{"compound": "BN", "space_group": "F-43m", "system": "C on B's site next to C on B's site, charge +1, Cs symmetry", "method": "HSE06 at r2SCAN's lattice", "shortest C–N bond length at the defect [Å]": 1.422, "mean C–N distance over 3 neighbors of the defect C with the longer nearest-N distance [Å]": 1.452}
{"compound": "hydroxylated α-Al2O3(0001) slab carrying 15.3 bridging OH groups per square nanometer of surface", "system": "O atom (in C2F3O2; bonded to C, and to Al of the surface) of the adsorbed product of the step OH* + CF3COOH → O2CCF3* + H2O, coverage = 0.73/nm2", "method": "HSE06 ΔSCF on r2SCAN+rVV10 geometries", "remark": "its lab check passed, but had no case like this; the product may have lower forms", "BE(O 1s) relative to E_vac of the surface prior to adsorption (single-line experimental calibration) [eV]": 536.68, "O 1s binding energy shift relative to the substrate peak [eV]": 2.53}
{"compound": "wurtzite AlN with Li on 4.17% of the cation sites and Ti on 8.33% of the cation sites", "system": "stress-free, one quasi-random Al42Ti4Li2N48 cell", "method": "r2SCAN+rVV10", "mean basal-plane Born effective charge of Al (⊥ c) [e]": 2.59, "mean Z*_zz of Al (z ∥ c) [e]": 2.74, "mean basal-plane Born effective charge of Ti (⊥ c) [e]": 3.35, "mean Z*_zz of Ti (z ∥ c) [e]": 3.78, "mean basal-plane Born effective charge of Li (⊥ c) [e]": 0.88, "mean Z*_zz of Li (z ∥ c) [e]": 0.94}
{"compound": "4H-SiC", "space_group": "P63mc", "system": "B on C's site next to interstitial O, 4H polytype, charge +2, spin 1/2, on the quasi-cubic site of C, about Cs symmetry, nucleus: Si with 3 C at 1.84 to 1.86 Å and 1 B at 1.96 Å, 1.96 Å from the atom with the most spin, mean of 2 alike", "method": "HSE06", "remark": "the isotropic part lacks core polarization", "smallest-magnitude principal value of the ²⁹Si hyperfine tensor [MHz]": 8.20, "²⁹Si hyperfine parameter A_2 (principal values ordered by magnitude) [MHz]": 8.33, "largest-magnitude principal component of A(²⁹Si) [MHz]": -53.9}
{"compound": "the gas-phase ion-pair formation e⁻ + AlMe2I → AlMeI⁺ + CH3⁻ + e⁻", "method": "CCSD(T)//ωB97X-D3(BJ)", "remark": "not checked against measurements", "thermochemical reaction threshold ΔE(0 K) [eV]": 10.13}
{"compound": "antiperovskite Sc3AlC", "space_group": "Pm-3m", "system": "geometry optimized at the r²SCAN level", "method": "PBEsol + Boltzmann transport with a constant mean free path", "remark": "the same calculation in r2SCAN missed its lab check; its Fermi surface is small, so slight doping could change this greatly", "apparent charge-carrier density from the modulus of the mean Hall constant at 295 K [×10²² cm⁻³]": 0.0677, "295 K Hall mobility per nm of MFP [cm² V⁻¹ s⁻¹]": 5.00}
{"compound": "Rb2Zn5Sb4", "space_group": "Cmcm", "system": "r2SCAN-relaxed structure, b < a < c", "method": "r2SCAN + Boltzmann transport with a constant mean free path", "remark": "not checked against measurements; without dispersion, so weakly bound layers or chains may lie too far apart; its Fermi surface is small, so slight doping could change this greatly; it has a gap, or nearly one, in some functional, so may be no metal", "Δρ_⊥/ρ_0 (orbital, averaged over three axes, Bλ = 100 T·nm) [%]": 5.6, "Δρ_⊥/ρ_0 (orbital, averaged over three axes, Bλ = 1000 T·nm) [%]": 270, "longitudinal orbital magnetoresistance Δρ/ρ at Bℓ = 100 T nm, averaged over three axes [%]": 0.32, "longitudinal orbital magnetoresistance Δρ/ρ at Bℓ = 1000 T nm, averaged over three axes [%]": 1.9}
{"compound": "reaction Ru(C6H6)(chd)* → Ru(cyclo[CCHCHCHCHCH])(chd)* + H* on Ru(0001) precovered with 1.3 C6H6 per nm²", "system": "1.59 nm² cell, chd: 1,3-cyclohexadiene", "method": "harmonic transition-state theory on RPBE//rev-vdW-DF2", "remark": "the barrier may be too high, as the path starts above the reactants' lowest state", "lg(k_rev/s⁻¹) at 300 °C, site-normalised, unit coverages": -3.7}
{"compound": "H_i in a-Ga-Zn-O (Ga:Zn = 1:1)", "system": "E_F at the CBM, referenced to ½H2", "method": "r2SCAN", "remark": "a learned potential made the glass; the activation energy is too high, to judge by measurements", "std. dev. over samples of the combined lowest formation energy and long-range migration barrier, charge +1 [eV]": 0.05}
{"compound": "amorphous MoO3 surface (4.1 OH nm⁻²) representing the native oxide on Mo relative to the amorphous HfO2 surface (6.7 OH nm⁻²)", "system": "initial uptake of MoO2Cl2 after the inhibitor 3-hexyne (100 Pa; a layer with a one-molecule gap in each cell wherever it stays), at 10 Pa precursor", "method": "transition-state theory on r2SCAN+rVV10 (no better than guessing on published processes)", "remark": "this method missed its lab check on sticking probabilities; first steps on ideal surfaces, not a film's selectivity; one patch of a glass that a learned potential made; this approach missed its lab check on selectivity; uptake on oxidised Mo is rough", "log₁₀ of the uptake-rate ratio of oxidized Mo to HfO2 at 250 °C": -5.4, "log₁₀ of the uptake-rate ratio of oxidized Mo to HfO2 at 400 °C": -5.2}
{"compound": "B20 CoSi", "space_group": "P213", "system": "Ag_Co center", "method": "r2SCAN", "remark": "not checked against measurements", "relaxation volume [Å3]": 8.9, "slope of the defect formation energy versus biaxial strain in the (001) plane (tensile positive) [meV/%]": -169, "slope of defect formation energy vs. axial tensile strain, uniaxial stress in the [100] direction [meV/%]": -61}
{"compound": "dehydrated amorphous SiO2 surface exposing strained silicon atoms and bearing 1.4 free OH groups per square nanometer", "system": "C atom (in C2H5S; bonded to 3 H and C) of reacted EtSH (split into C2H5S (on Si) and H (on O)), coverage = 0.69/nm2", "method": "r2SCAN ΔSCF on r2SCAN+rVV10 geometries", "remark": "its lab check passed, but had no case like this; one small patch, and a learned potential made the glass; the surface is metastable, as it has a lower form; other products may be lower", "BE(C 1s) relative to E_vac of the surface prior to adsorption (single-line experimental calibration) [eV]": 289.99}
{"compound": "A15 Nb3Pt", "space_group": "Pm-3n", "system": "geometry optimized at the r²SCAN level", "method": "HSE06 + Boltzmann transport with a constant relaxation time", "remark": "the same calculation in r2SCAN missed its lab check on Hall coefficients for a constant mean free path; the lattice has imaginary phonons at 295 K in one or more functionals; the mean Hall coefficient's sign depends on the scattering that is assumed", "ordinary low-field Hall coefficient R_H at 295 K (negative for electrons) [×10⁻¹⁰ m³/C]": 3.88}
{"compound": "monoclinic HfO2", "space_group": "P21/c", "system": "substitutional vanadium impurity at the hafnium site, net spin moment: 0 μB for charge +1, 1 μB for charge 0", "method": "HSE06", "(+/0) defect level above the top of the valence band [eV]": 1.59, "(+/0) defect level below the bottom of the conduction band [eV]": 4.13}
{"compound": "gaseous InMe3(NMe3)", "system": "name: trimethyl(trimethylamine)indium", "method": "ωB97X-D3(BJ)", "In partial atomic charge (Hirshfeld) [e]": 0.47, "net Hirshfeld charge of each methyl (CH3) ligand [e]": -0.24, "Hirshfeld charge on the trimethylamine ligand [e]": 0.25}
{"compound": "wurtzite ZnO", "space_group": "P63mc", "system": "Mn_i center, ground-state configuration along the migration path", "method": "HSE06", "remark": "a rival form or path lies close; not checked against measurements", "relaxation volume at charge +2, Fermi level at the top of the valence band [Å3]": 17.8, "relaxation volume for q = +2, E_F at the CBM [Å3]": 23.0}
{"compound": "N occupying the oxygen site in amorphous 1:1:4 In-Ga-Zn oxide", "system": "where the host O had one 1.82 Å bond to Ga and two bonds to Zn of 1.89 and 1.92 Å", "method": "r2SCAN", "remark": "a learned potential made the glass; not checked against measurements, and a related check on crystals missed; a single hole may be bound too weakly; one site in one model; in a larger cell the conduction band may take its electrons", "(0/−) defect level below the bottom of the conduction band [eV]": -0.39, "(0/−) defect level above the top of the valence band [eV]": 1.64}
{"compound": "the gas-phase reaction S(OiPr)2 → S(OH)(OiPr) + propene", "method": "PBE0-D3(BJ)", "absolute wavenumber of the transition state's imaginary normal mode [cm⁻¹]": 1023, "d_TS(C-H), breaking bond [Å]": 1.256, "d_TS(O-C), breaking bond [Å]": 2.304, "O···H separation in the TS structure for the nascent bond [Å]": 1.399}
{"compound": "bare Mo(110)", "system": "tricarbonyl(cycloheptatriene)molybdenum adsorbed on a full inhibitor layer of (dimethylamino)trimethylsilane (bound by SiMe3(NMe2) → SiC5H14N* + ½ H2; 2.0 per nm²), 1.54 nm² cell", "method": "r2SCAN+rVV10", "remark": "it binds more strongly between the inhibitors", "d(O_mol···H_inh), shortest [Å]": 2.42, "precursor Mo height above the top non-hydrogen atom of the undisturbed layer [Å]": 2.1, "sum of the Bader net atomic charges over the adsorbed molecule [e]": -0.22}
{"compound": "gas-phase ion-pair formation e⁻ + Rh(MeCp)(C2H4)2 → Rh(C2H4)2⁺ + MeCp⁻ + e⁻", "method": "ωB97M-V//ωB97X-D3(BJ)", "remark": "not checked against measurements; a ground state's spin is unsure", "thermochemical reaction threshold ΔE(0 K) [eV]": 8.67}
{"compound": "oxygen vacancy in amorphous In2O3", "system": "sample #3, 180 atoms", "method": "HSE06", "remark": "a learned potential made the glass; not checked against measurements; the RPA puts such levels lower in energy", "defect level +2/0 below E_C (positive = below the CBM), with each charge state at its minimum-energy site [eV]": -0.58}
{"compound": "TiAlN2", "space_group": "I41/amd", "system": "Zn_Al center, alloy with an ordered atomic arrangement", "method": "RPBE on r2SCAN geometries", "remark": "not checked against measurements", "dissolution energy of Zn with elemental bulk Zn and Al as reference states [eV]": 2.30}
{"compound": "β-Si3N4(0001) slab with coverages of 6.0 nm⁻² for Si-H and 6.0 nm⁻² for NH", "system": "butanethiol adsorbed, A = 1.50 nm² per cell", "method": "optB88-vdW//r2SCAN+rVV10", "remark": "not checked against measurements", "adsorption energy for molecular (undissociated) adsorption, negative if favorable [eV]": -0.68}
{"compound": "amorphous In-Ga-Zn oxide (In:Ga:Zn = 3:1:1)", "system": "O atom (bonded to 4 In at 2.10 to 2.35 Å), defect-free, quenched sample 2", "method": "HSE06 on r2SCAN geometries", "remark": "such values missed their lab check; a learned potential made the glass", "NQCC C_Q for ¹⁷O [MHz]": 3.28}
{"compound": "H/Si(100)-(2×1) at one H per dimer atom", "system": "trimethoxy(propyl)silane adsorbed, lateral cell area 1.18 nm², under 10 Pa of gas", "method": "transition-state theory on r2SCAN+rVV10", "remark": "not checked against measurements", "log10 θ_eq of the intact molecule at 250 °C, neglecting reactions": -10.0}
{"compound": "a-InGaZnO4 (cooling rate 270 K/ps)", "system": "O atom (neighbours Ga at 1.83 Å (which has 4 O), Zn at 1.96 Å (4 O), In at 2.13 Å (6 O)), pristine, quenched model 1, 1 eV broadening, energies calibrated against the measured ZnO peak", "method": "r2SCAN with a full core hole", "remark": "such values missed their lab check; a learned potential made the glass", "photon energy at which the O K-edge absorption cross section first reaches 0.25 Mb [eV]": 532.20, "centre of gravity of the oxygen K-edge X-ray absorption spectrum over 528–548 eV [eV]": 538.28, "energy of the 1st of 3 peaks in the oxygen K-edge X-ray absorption spectrum [eV]": 534.1, "O K-edge absorption peak energy (2nd of 3 peaks) [eV]": 536.8, "oxygen K-edge NEXAFS peak position (3rd peak out of 3) [eV]": 538.4}
{"compound": "wurtzite AlN", "system": "Mg_Al center, chemical potentials referenced to the elemental phases", "method": "rev-vdW-DF2 with HSE06 band edges", "remark": "not checked against measurements", "energy of defect formation with the Fermi level at the gap centre [eV]": 1.75, "most stable charge state with the Fermi level at midgap [e]": -1}
{"compound": "gas-phase dissociation CH2(SiMe3)2⁺ → (CH3)2SiCH2Si(CH3)3⁺ (rearranged) + CH3", "system": "parent molecule: bis(trimethylsilyl)methane", "method": "ωB97M-V//ωB97X-D3(BJ)", "remark": "not checked against measurements", "energy change on dissociation at 0 K [eV]": 0.83}
{"compound": "HfSi2", "space_group": "Cmcm", "system": "V_Hf center", "method": "PBEsol + defect scattering theory", "remark": "not checked against measurements", "average residual resistivity per at.% over crystal directions, dilute limit [μΩ cm per at.%]": 37.6}
{"compound": "a free-standing (100) film of 9 cation layers cut from anatase (I41/amd) TiO2", "system": "bare", "method": "r2SCAN on r2SCAN+rVV10 geometries", "remark": "not checked against measurements; these methods wrongly put other TiO2 phases below rutile", "relative energy with respect to the bulk rutile phase (P42/mnm) [meV per cation]": 157.9, "relative energy of the corresponding bulk phase (bulk rutile, P42/mnm, taken as zero) [meV per cation]": -42.5}
{"compound": "Al(acac)Cl adsorbed on Al/Ir-terminated IrAl(110)", "system": "acac: acetylacetonate", "method": "rev-vdW-DF2", "remark": "this method missed its lab check", "formation energy (reference states: Al(s), CH4(g), H2O(g), HCl(g), H2(g)) [eV]": 0.03}
{"compound": "gaseous TeHMe⁻", "system": "doublet, in loosely held pieces, anion of: hydrido(methyl)tellurium", "method": "ωB97X-D3(BJ)", "remark": "the ion is at best metastable", "Te partial atomic charge (Hirshfeld) [e]": -0.83, "unpaired spin population on tellurium from Hirshfeld analysis": 0.00}